Si-I, (Bi_Si + Siᵢ) complex, charge +1, atom: Si with 6 Si at 2.44 to 3.01 Å and 1 Bi at 2.62 Å, part of the defect by PBEsol ΔSCF on r2SCAN geometries (remark: such values missed their lab check; one k-point can split like atoms by about 0.3 eV; the frozen core may make Si's shifts 10 to 20% too large) -> core-level Si 2p binding-energy shift (relative to the perfect crystal) 0.67 eV
(Be, Ti)-codoped w-GaN with Be on 8.33% and Ti on 8.33% of cation sites, zero stress, one Ga₄₀Be₄Ti₄N₄₈ special quasirandom structure (SQS), single-domain by HSE06 (remark: not checked against measurements) -> elastic constant C11 350 GPa, elastic constant C12 133 GPa, elastic constant C13 104 GPa, elastic constant C33 367 GPa, elastic constant C44 95 GPa
Co(cyclo[CCHCHCHCH]) adsorbed on Co/Si-terminated CoSi(100) by optB88-vdW//rev-vdW-DF2 (remark: the same calculation in rev-vdW-DF2 missed its lab check) -> formation energy (against Co(s), CH4(g) and H2(g)) 5.16 eV
the gas-phase dissociation PtCl2(CO)⁻ → PtCl(CO)⁻ + Cl by ωB97M-V//ωB97X-D3(BJ) (remark: not checked against measurements) -> dissociation energy at 0 K 2.25 eV
Y-Au-Sn compound Y₂Au₂Sn (space group P4₂/mnm), geometry optimized at the r²SCAN level by r2SCAN + Boltzmann transport with a constant mean free path (remark: not checked against measurements) -> transverse orbital magnetoresistance Δρ/ρ (averaged over three axes, with field times mean free path at 100 T nm) 4.1 %, transverse orbital magnetoresistance Δρ/ρ (averaged over three axes, with field times mean free path at 1000 T nm) 76 %, longitudinal orbital magnetoresistance Δρ/ρ (averaged over three axes, with field times mean free path at 100 T nm) 1.4 %, longitudinal orbital magnetoresistance Δρ/ρ (averaged over three axes, with field times mean free path at 1000 T nm) 15 %
gaseous bis(dimethylamino)dimethylsilane (SiMe2(NMe2)2), Si atom (bonded to 2 N and 2 C), isolated molecule by HSE06 ΔSCF on r2SCAN+rVV10 geometries -> core-level Si 2p3/2 binding energy (from the vacuum level, calibrated to one measured line) 105.97 eV, core-level Si 2p3/2 binding-energy shift (relative to Si bonded to 4 H in gaseous SiH4) -1.13 eV
surface dissociation of adsorbed H₂ to 2 adsorbed H atoms on the silicon-terminated (111) facet of CoSi₂ by harmonic transition-state theory on optB88-vdW//rev-vdW-DF2 (remark: the same calculation in rev-vdW-DF2 missed its lab check on barriers; the saddle is mainly another motion than the bond's breaking) -> log10 of the forward rate constant in s⁻¹ (200 °C) 4.4, log10 of the forward rate constant in s⁻¹ (300 °C) 5.5, log10 of the forward rate constant in s⁻¹ (400 °C) 6.3, log10 of the backward rate constant in s⁻¹ (300 °C, per site at unit coverages) 4.3, log10 of the reaction probability per collision from the gas (300 °C) -5.6
electron-induced cleavage of a free Ta(CF₃)F₄ molecule into neutral TaF₄, the CF₃⁺ fragment ion and 2 outgoing electrons by ωB97M-V//ωB97X-D3(BJ) (remark: not checked against measurements) -> thermochemical threshold energy at 0 K 11.68 eV
scandium aluminum nitride ScAl₇N₈ (space group Cm), Znᵢ, atomically ordered alloy by HSE06 (remark: a charge may not be stable; a lower state may be missing; this method missed its lab check) -> lowest stable charge -2 e
single Cu adatom on Mo(110) with Ge in a quarter of its top layer by transition-state theory on PBEsol with r2SCAN+rVV10's prefactor (remark: not checked against measurements; the added element's arrangement is assumed) -> rate per path of hopping in the easiest direction (25 °C) 13000 s⁻¹, rate per path of hopping in the easiest direction (100 °C) 540000 s⁻¹, rate per path of hopping in the easiest direction (250 °C) 3.9e+07 s⁻¹, rate per path of hopping in the easiest direction (400 °C) 4.2e+08 s⁻¹
α-quartz SiO₂, (Hᵢ + Oᵢ) complex, minimum-energy configuration at every charge state by HSEsol (remark: the supercell may bias an open shell's anisotropy; not checked against measurements) -> slope of the formation energy with tensile biaxial strain in the (001) plane (charge 0) -95 meV/%, slope of the formation energy with tensile strain under uniaxial stress along [100] (charge 0, minimum over orientations) -47 meV/%, slope of the formation energy with tensile strain under uniaxial stress along [100] (charge 0, maximum over orientations) -33 meV/%
O interstitial in amorphous In-Ga-O (In:Ga = 2:1), defect charge state -1, O forming bonds of 2.00 Å with Ga and of 2.12 and 2.15 Å with In by r²SCAN (remark: a learned potential made the glass) -> Bader charge of that O -1.06 e